amorphous HfAl2O5, one triplet O2 molecule, at one cell's lowest site, centred 2.04 Å from the nearest atom of the undisturbed glass, closest contact O to O 2.21 Å by PBE0-D3(BJ) on r2SCAN+rVV10 geometries (remark: not checked against measurements; a learned potential made the glass; bonds of the glass change; the search can miss sites where the gas takes an electron or reacts; the gas is partly an ion, which semilocal DFT favours; some of the gas's spin passes to the glass) => solution energy E_sol (gas-phase reference, negative = bound) 1.98 eV
orthorhombic RhSi (rhodium silicide) (Pnma), Pt atom occupying a Rh lattice site, rich limits set by the pure elements or spontaneous vacancies, ignoring other compounds by optB86b-vdW on r2SCAN geometries (remark: not checked against measurements) => Pt impurity formation energy in the Rh-rich limit, referenced to bulk Pt 0.16 eV, Pt impurity formation energy in the Si-rich limit, referenced to bulk Pt -1.41 eV
hexagonal Pd₂Si (palladium silicide) (P6̄2m), Nb atom occupying a Si lattice site, the lowest of the inequivalent sites by PBEsol on r2SCAN geometries (remark: not checked against measurements) => Nb impurity formation energy, referenced to bulk Nb and bulk Si 2.29 eV
V2AlC (P63/mmc), Ge on Al's site by r2SCAN meta-GGA (remark: not checked against measurements) => Ge impurity formation energy, referenced to bulk Ge and bulk Al 0.21 eV
tetragonal MoSi₂ (molybdenum disilicide) (I4/mmm), Mn atom occupying a Si lattice site by optB86b-vdW on r2SCAN geometries (remark: not checked against measurements; may not be converged with the cell's size) => Mn impurity formation energy, referenced to bulk Mn and bulk Si 1.72 eV
tetragonal Ta₄N₅ (I4/m), Cd atom occupying a N lattice site, the lowest of the inequivalent sites by RPBE on r2SCAN geometries (remark: not checked against measurements) => heat of solution of cadmium (references: bulk Cd, N₂) 5.23 eV
cubic NiSi₂ (nickel disilicide) (Fm3̄m), Ru atom occupying a Ni lattice site, rich limits set by the pure elements or spontaneous vacancies, ignoring other compounds by r2SCAN meta-GGA (remark: not checked against measurements) => Ru impurity formation energy in the Ni-rich limit, referenced to bulk Ru -1.41 eV, Ru impurity formation energy in the Si-rich limit, referenced to bulk Ru -1.75 eV
orthorhombic TiSi (titanium monosilicide) (Pnma), Al atom occupying a Si lattice site by optB86b-vdW on r2SCAN geometries (remark: not checked against measurements) => Al impurity formation energy, referenced to bulk Al and bulk Si 0.89 eV